First-principles data

As4Se3S3 (Cm), temperature: 300, doping: 20
functional: r²SCAN
complexity factor with 10²⁰ electrons per cm³ at 300 K: 3.6
ratio of the best axis's peak power factor with electrons at 300 K to the worst axis's at that doping: 16.1
complexity factor with 10²⁰ holes per cm³ at 300 K: 3.8
ratio of the best axis's peak power factor with holes at 300 K to the worst axis's at that doping: 2.6

Zr<sub>2</sub>N<sub>2</sub>Po (P2<sub>1</sub>/m), temperature: 300, doping: 20
functional: r²SCAN
complexity factor with 10²⁰ electrons per cm³ at 300 K: 4.7
ratio of the best axis's peak power factor with electrons at 300 K to the worst axis's at that doping: 5.5
complexity factor with 10²⁰ holes per cm³ at 300 K: 1.9
ratio of the best axis's peak power factor with holes at 300 K to the worst axis's at that doping: 23.2
two-signed Seebeck coefficient at 300 K: -45 μV/K

hexagonal NaNbTe2 (P-6m2), temperature: 300, doping: 20
functional: r²SCAN
complexity factor with 10²⁰ electrons per cm³ at 300 K: 5.8
ratio of the best axis's peak power factor with electrons at 300 K to the worst axis's at that doping: 1.8
complexity factor with 10²⁰ holes per cm³ at 300 K: 2.1
ratio of the best axis's peak power factor with holes at 300 K to the worst axis's at that doping: 1.3

iridium arsenide (IrAs<sub>2</sub>) (Fdd2), temperature: 300, doping: 20
functional: r²SCAN
complexity factor with 10²⁰ electrons per cm³ at 300 K: 2.3
ratio of the best axis's peak power factor with electrons at 300 K to the worst axis's at that doping: 2.4
complexity factor with 10²⁰ holes per cm³ at 300 K: 7.1
ratio of the best axis's peak power factor with holes at 300 K to the worst axis's at that doping: 1.3